tetragonal Cu2ZnSiTe4 (#82); r²SCANh; E_form: -0.29 eV atom⁻¹
tetragonal Be4BP (#141); r²SCAN; E_form: -0.14 eV atom⁻¹
NaLuAu2Cl6 (P-1); r²SCAN; density: 4.92 g/cm^3; formation energy ΔEcp relative to the most competing phases: 78 meV/atom; energy of cohesion: 3.50 eV atom⁻¹
tetragonal K4Pd2Sn9 (#107); GGA-PBE; density: 4.46 g/cm^3; formation energy ΔEcp relative to the most competing phases: 27 meV/atom; energy of cohesion: 2.92 eV atom⁻¹
LiCuCoF6 (Pc); r²SCAN+U; magnetic moment per atom: 0.00 μ_B/atom
orthorhombic Fe2VO4 (#74); r²SCAN+U; energy difference ΔE = E(AFM) − E(FM) with both states in the same structure: -152.1 meV per magnetic atom; Δ(E_AFM − EFM) per +1% volumetric strain: 4.90 meV per magnetic atom; (V_↑↑ − V_↑↓)/V_↑↓: 1.54 %; ratio of local moment magnitudes in the ferromagnetic state to those in the antiferromagnetic state: 1.04
rhombohedral BaSbO3 (#148); r²SCAN; ε∞ (r2SCAN): 5.97
HoTi2B6 (P6/mmm); GGA-PBE; average volume per atom: 9.6 Å³/atom